Compound & Case & Functional & Remark & Electronic energy of the seventh transition state relative to the separated reactants (H transfer) [kJ/mol] & Electronic energy of the seventh intermediate relative to the separated reactants (adduct) [kJ/mol] & Electronic energy of the eighth transition state relative to the separated reactants (Si-N breaks) [kJ/mol] & Electronic energy of the product complex relative to the separated reactants [kJ/mol] \\
\hline
aqueous Si–N bond cleavage in Si(NH$_2$)$_2$(OH)-NHSiH$_3$ (Si3N4 cluster model) by H2O with the assistance of H$_3$PO$_4$ & 3 further explicit waters, etchant at 1 mol/L, associative path & ωB97M-V/SMD//B3LYP-D4 & this method missed its lab check & -103.2 & -123.3 & -94.3 & -108.1 \\